Computed values

With PBEsol, we obtain for Ge1 N8 Si2 Sn3 [Pm, #6] (biaxial ε∥ = -1.2%, (001) plane) a cell volume per atom of 13.0 Å³/atom.
With PET-OMat-S (machine-learned potential), we obtain for As1 O7 V1 Zn2 [C2/m, #12] (C2/m site ordering, fraction of unlike pairs = 0%) a cell volume per atom of 12.6 Å³/atom.
Calculations on N2 Ti1 Zr1 [P4/mmm, #123] (biaxial ε∥ = +2.25%, (100) plane) with MACE-MPA-0 (machine-learned potential) yield a cell volume per atom of 11.4 Å³/atom.
Calculations on MnFePtNi [Pmmm] (-1.6% biaxial strain in the (001) plane) with PBEsol yield a cell volume per atom of 12.1 Å³/atom.